First-principles data

Calculations on AlInSe$_{2}$Te monolayer (α-In$_{2}$Se$_{3}$ type, Se-Al-Te-In-Se bottom to top) (polar phase with the 4-coordinated metal on the bottom, coherent switching at fixed cell from the state with the 4-fold metal below and 6-fold above, s: path length over all atoms) with r2SCAN+rVV10 (remark: not checked against measurements) yield an energy relative to the starting structure at path length s = 0.38 Å of 2.9 meV per 5-atom cell, an energy relative to the starting structure at path length s = 0.77 Å of 8.8 meV per 5-atom cell, an energy relative to the starting structure at path length s = 1.17 Å of 16.1 meV per 5-atom cell, an energy relative to the starting structure at path length s = 1.55 Å of 21.8 meV per 5-atom cell, an energy relative to the starting structure at path length s = 1.94 Å of 18.4 meV per 5-atom cell and an energy relative to the starting structure at path length s = 2.33 Å of 3.3 meV per 5-atom cell.
With PBEsol ΔSCF on r2SCAN+rVV10 geometries, we obtain for a Ta atom (bonded to 5 F, and to 2 O of the surface) of intact adsorbed TaF5 on a-HfO$_{2}$ with OH coverage of 6.7 nm⁻² (adsorbed at a surface density of 0.84 × 10¹⁴ per cm²) (remark: its lab check passed, but had no case like this; one small patch, and a learned potential made the glass; its calibration, in a metal, may not carry over; less sure, as electrons probably drifted into a level that the hole pulls down; less sure for a transition metal in a compound) a Ta 4f7/2 binding energy (referenced to the vacuum level of the adsorbate-free surface, calibrated to one measured line) of 32.02 eV.
With HSE06 (partly with r2SCAN force constants) + T-matrix, we obtain for Te-site F in zinc telluride in F$\bar{4}$3m (charge state +1, F relaxed off-center) (remark: not checked against measurements; the defect's scattering is probably a little low; a charged defect's resonance can depend on the cell's size) a first (lowest) phonon-scattering resonance frequency, from phase shifts, whether sharp or broad of 2.4 THz.
With BEEF-vdW on rescaled rev-vdW-DF2 geometries, we obtain for F_ad on CoSi(100) (mixed Co/Si termination) (1.3 fluorine atoms per square nanometre, energetically most favourable site) (remark: the same calculation in rev-vdW-DF2 missed its lab check on pure metals; the clean slab may be magnetic) an E$_{ads}$ of F vs. HF(g) − ½ H$_{2}$(g), negative if exothermic of -1.17 eV.
With RPBE-D3//r2SCAN+rVV10, we obtain for MeOH adsorbed on α-quartz SiO2(0001) with 9.7 F per nm² (coverage 0.70 per nm², intact) (remark: not checked against measurements) an adsorption energy (negative if bound) of -0.22 eV.
With optB88-vdW//rev-vdW-DF2, we obtain for chd* → cyclo[CH$_{2}$CHCHCHCHCH]* + H* on Mo(110) at a CH$_{2}$CHCH$_{2}$ precoverage of 2.7 nm⁻² (1.12 nm² cell, chd: 1,3-cyclohexadiene) (remark: the same calculation in rev-vdW-DF2 missed its lab check on clean surfaces' barriers; the layer rearranges into a higher form than its reference, and a lower one may exist) an energy barrier for the surface reaction from the adsorbed initial state of 0.27 eV and a ΔΔE_TS (covered − clean, each vs. gas phase) of 0.65 eV.
Calculations on an O atom (bonded to 2 In, 1 Ga and 1 Zn; 3.58 Å from the defect) at interstitial H (charge +1; as a hydroxyl; nearest metals Ga at 2.5 Å, Zn at 2.6 Å, Zn at 2.8 Å, In at 2.9 Å and In at 2.9 Å) in amorphous InGaZnO_x (In/Ga/Zn molar ratio 2/3/1) with r²SCAN (remark: such values missed their lab check; a learned potential made the glass) yield a ¹⁷O quadrupole coupling C_Q (eQV_zz/h) of -2.23 MHz and an asymmetry parameter η of the electric field gradient tensor of 0.62.
With optB88-vdW//rev-vdW-DF2, we obtain for conversion of surface-bound Ir(N,N′-dimethylacetamidinato)(CO)$_{2}$ into Ir(CH$_{3}$NC(CH$_{3}$)NCH$_{2}$)(CO)$_{2}$* and an adsorbed H atom on a (111) iridium surface with a coadsorbed CO layer of 5.6 per nm² (1.61 nm² cell, Me-amd: N,N'-dimethylacetamidinate) (remark: the same calculation in rev-vdW-DF2 missed its lab check on clean surfaces' barriers; any barrier to entering the layer is left out) a transition-state energy referenced to the vapour-phase reactant of -1.59 eV.
Calculations on an interstitial Sb in phosphosilicate glass, one P to every eight Si (q = 0, mean over supercells) with DD-PBE0 on r2SCAN geometries (remark: not checked against measurements; the glass is a bond-switching model; a lower path may be missing) yield a diffusion barrier for 10 Å of travel starting at the global-minimum site of 2.16 eV.
With LDA, we obtain for (Y, H)-codoped Pbcn HfO$_{2}$ with 3.12% of the cations replaced by Y and 1.56% of the anions by H (fully relaxed Hf$_{31}$YO$_{63}$H supercell, one special quasi-random structure) (remark: not checked against measurements) an energy relative to the polar orthorhombic Pca2_1 phase of 131.0 meV per formula unit.
Calculations on an O atom (bonded to 2 Ga and 1 Zn; 2.96 Å from the defect) at interstitial H (charge -1; as a hydroxyl; nearest metals Zn at 2.7 Å, In at 2.7 Å, In at 3.1 Å, Zn at 3.2 Å and Ga at 3.3 Å) in amorphous InGaZnO_x (In/Ga/Zn molar ratio 1/4/1) with r²SCAN (remark: not checked against measurements; a learned potential made the glass; metals trap two of the electrons, and in HSE06 such forms are almost never as stable as charge +1; without the cell's charged background, about 0.2 eV higher per unit of positive charge; with the core hole its sign may differ) yield an initial-state O 1s binding energy relative to the average for oxygen in the defect-free film of 0.26 eV and an O 1s BE shift (initial state only, same atom, defective minus pristine) of 0.03 eV.
With LAK on r2SCAN geometries, we obtain for an O atom (bonded to 1 Ga and 2 Zn; 3.12 Å from the defect) at an O vacancy (charge 0; the missing O was bonded to 2 Ga and 1 Zn; nearest metals Ga at 1.4 Å, Zn at 1.9 Å, Ga at 2.0 Å, Ga at 3.3 Å and Ga at 3.4 Å) in amorphous Ga-Zn oxide (Ga:Zn = 1:1) (remark: such values missed their lab check; a learned potential made the glass) a ¹⁷O quadrupole coupling C_Q (eQV_zz/h) of -2.98 MHz.